the (10-11) mu-Ta6Ni7 surface (8.2 Å thick) was studied in HISS, where its near-Fermi-level density of states (DOS, window half-width ≈ 0.2 eV) equals 0.635 states/eV per atom. Within DFT (r2SCAN), Mg2CuAs2O8 (space group P-1) (remark: doubtful) is found to have a reciprocal of the direction-averaged inverse hole effective mass of 3.348 m₀. Zinc-site beryllium in sphalerite zinc telluride (1 out of 16) was studied in PET-OMat-S (machine-learned potential), where its substitution energy E_sub equals 0.29 eV. the (110) MgSc3Ru2 surface (space group P4/mmm) (6.8 Å thick) was studied in vdW-DF2, where its near-Fermi-level density of states (DOS, window half-width ≈ 0.2 eV) equals 0.950 states/eV per atom. Within DFT (r2SCAN), the (010) Cd2ZnSeTe2 surface (space group Cm) (4.4 Å thick) is found to have an EA of 3.27 eV. Within DFT-PBEsol, ZrFeOs2B2 (space group Cmmm) is found to have a density of 12.74 g/cm3, an average nearest-neighbor distance of 2.244 Å, a lattice parameter a of 5.439 Å, a b of 8.829 Å, a lattice parameter c of 2.981 Å and an average nearest-neighbor distance around Fe (CN = 4) of 2.045 Å. Within r2SCAN+D3(BJ), Sb2SeS3 (space group Cm) is found to have an atomic volume of 24.7 Å³/atom. Within hybrid DFT (HSE06), yttrium-site strontium in YScAl2N4 (space group R3m) (1 out of 4) (remark: doubtful: it includes the strain energy of another functional's geometry) is found to have a substitution energy E_sub of 4.90 eV. Within MS-PBEl, Nb2VMoCr8 (space group P-4m2) (remark: doubtful: it includes the strain energy of another functional's geometry) is found to have an energy relative to the composition-weighted average of NbVCr4 and NbMoCr4 in their F-43m forms of 0.310 meV per atom. Tellurium-site iodine (4-fold site) in TaTe2Br2 (space group C2/m) (1 out of 16) was studied in SevenNet-0 (machine-learned potential) (remark: doubtful: it includes the strain energy of another functional's geometry), where its substitution energy E_sub equals 0.17 eV. NbMoHf2O8 (space group C222) was studied in DFT-PBEsol, where its computed band gap equals 0.00 eV. Li substituting for Ag (next to 2 Ag and 10 Pt) in Pt5Ag3 (space group Cmmm) (8.33% Li) was studied in DFT-PBEsol, where its near-Fermi-level density of states (DOS, window half-width ≈ 0.4 eV) equals 0.840 states/eV per atom. Within DFT (r2SCAN), the neutral tin vacancy (site 2 of 4) in Sn2Ge5 (space group P1) (calculated in a cell of 28 atoms) is found to have a mean outward NN displacement Δr around the defect of -0.424 Å and a maximum host-atom displacement Δr_max of 0.556 Å. Within hybrid DFT (HSE06), Na2LaTlI6 (space group R3) is found to have a computed widest band gap in the vicinity of the Fermi level of 3.901 eV and a computed energy gap between occupied and unoccupied states of 3.901 eV. BaCuSbSe3 (space group P21/m) was studied in DFT (LDA), where its computed band gap equals 0.40 eV. Within hybrid DFT (HSE06), the (110) surface of TiNb2C2 (space group C2/c) (13.3 Å film) is found to have a near-Fermi-level density of states (DOS, window half-width ≈ 0.2 eV) of 0.346 states/eV per atom. Ca2ZnO3 (space group Cmc2_1) was studied in r2SCAN+D3(BJ), where its ΔHf equals -2.63 eV/atom. Within DFT (LDA), the (110) Ba2MgBi2 surface (space group Cmc2_1) (19.2 Å thick) (remark: doubtful: it includes the strain energy of another functional's geometry) is found to have a specific surface energy of 0.80 J/m². Within DFT (r2SCAN), the (100) Tl5BiSe4 surface (space group C2/m) (8.4 Å thick) is found to have a computed minimum direct band gap of 0.782 eV. Sr2NiPoO6 (space group C2/m) was studied in DFT (r2SCAN), where its lattice parameter a equals 9.793 Å, its b equals 5.653 Å and its lattice parameter c equals 5.717 Å. LaFe2C2 (space group Fddd) was studied in optB88-vdW (remark: doubtful: it includes the strain energy of another functional's geometry), where its ΔHf equals -0.31 eV/atom. Within DFT (r2SCAN), the (100) MnRu3 surface (space group Pmmn) (8.3 Å thick) (remark: doubtful) is found to have an electron work function of 4.80 eV. ZrS2 (space group Cmc21) was studied in rev-vdW-DF2, where its computed band gap equals 0.88 eV. Measurements on ZrS2 (C6, P-3m1) find a band gap of 1.68 eV (indirect). Within DFT-PBEsol, Pb substituting for In in In2GaAl4P7 (space group Imm2) (1 in 4) (remark: doubtful) is found to have a net magnetic moment of the simulation cell (spin only) of 0.329 Bohr magnetons and a maximum local spin moment of 0.039 Bohr magnetons. Within hybrid DFT (HSE06), the (100) LaSc2Al2 surface (space group P4/mbm) (8.5 Å thick) is found to have a computed band gap of 0.00 eV. Within r2SCAN+SOC, a sheet of HfZrS2Te2 (space group C2/m) (3 layers) is found to have a near-Fermi-level density of states (DOS, window half-width ≈ 0.2 eV) of 0.118 states/eV per atom. Within DFT-PBEsol, the neutral copper vacancy (site 2 of 2) in Au12Cu3Zn (space group P4/mmm) (calculated in a cell of 32 atoms) is found to have a near-Fermi-level density of states (DOS, window half-width ≈ 0.4 eV) of 0.287 states/eV per atom. Within DFT (r2SCAN), Na substituting for Cd in Cu2CdGeS3Se (space group Cm) (1 in 4) is found to have a lattice parameter a of 7.904 Å, a b of 7.953 Å, a lattice parameter c of 6.524 Å, an average nearest-neighbor distance at the 4-coordinate dopant site of 2.663 Å and a relative change in volume per atom of 0.263 %. Within DFT (r2SCAN), the (110) ZrRh5In4 surface (space group P4/mmm) (6.9 Å thick) is found to have an electron work function of 4.61 eV. Gallium-site silicon in Mg5GaSn (space group P4/mmm) (1 out of 8) was studied in PET-MAD-S 1.6 (machine-learned potential), where its substitution energy E_sub equals 0.50 eV. Within hybrid DFT (HSE06), the (110) surface of BaNiSb (space group P213) (9.7 Å film) is found to have a computed band gap of 0.00 eV. Within DFT (LDA), Sc3Ru2Cu (space group P4/mmm) is found to have a near-Fermi-level density of states (DOS, window half-width ≈ 0.4 eV) of 0.558 states/eV per atom.